Calculated properties

Crystal & Case & Method & Remark & Segregation energy from a substitutional site in bulk Mo (negative if bound) [eV] \\
\hline
Sc at the Σ3 (110) twist grain boundary in bcc Mo & substituting for Mo 1.2 Å from the boundary plane, one solute atom per 0.84 nm² & r2SCAN meta-GGA & this method missed its lab check & 0.13 \\